vdW-DF2 run on CoCp2 adsorbed on bare TiN(111), ending in Ti, adsorbed as the whole molecule, 1.08 per square nanometre (remark: partly dissociated, with a bond stretched by over 18%) finished: shortest bond from adsorbate Co to surface Ti = 2.33 Å